Computed values

the In₅NP₂Sb₂(11-20) surface (No. 160) (film 4.2 angstroms in thickness) was studied in HSEsol, where its calculated minimum direct energy gap equals 2.116 eV.